ReFe3 (P63/mmc), (0001) surface, 8.1 Å film | PBEsol | magnetization M: 0.50 μB per atom
Mn2Fe3 (Immm), (001) surface, 18.8 Å film | PBE (remark: doubtful) | magnetization M: 0.44 μB per atom
iron palladium (No. 166) | PBEsol | magnetization M: 1.60 μB per atom; vs experiment: FePd (disordered fcc, Fm-3m): saturation moment per atom = 1.5 μB (298 K, atomically disordered)
hexagonal BaSe$_{3}$V | r2SCAN+rVV10 | magnetization M: 0.20 μB per atom
HfTaCrN3 (Imm2) | AM05 | magnetization M: 0.33 μB per atom
(10-10)-oriented CoRh surface (No. 194), d$_{slab}$ = 6.8 Å | vdW-DF2 | magnetization M: 1.19 μB per atom
CoFe$_{2}$O$_{3}$, thin (001)-oriented layer, ca. 13 Å thick, outermost iron exchanged for nickel | PBEsol | magnetization M: 1.44 μB per atom
(110)-oriented B$_{2}$Co$_{2}$FeNi surface (No. 42), d$_{slab}$ = 3.6 Å | BLYP | magnetization M: 0.83 μB per atom
(11-20)-oriented CoCu surface (No. 187), d$_{slab}$ = 9.9 Å | PBEsol | magnetization M: 0.81 μB per atom
ZrTiSi2, (100) film, about 8 Å thick (on the ordered crystal's own axes), with V for the outermost Ti | r2SCAN | magnetization M: 0.29 μB per atom
HfO$_{8}$Ti$_{2}$V (No. 3) | r2SCAN | magnetization M: 0.08 μB per atom
manganese bismuthide, thin (10-10)-oriented layer, ~11 Å thick | WC | magnetization M: 1.78 μB per atom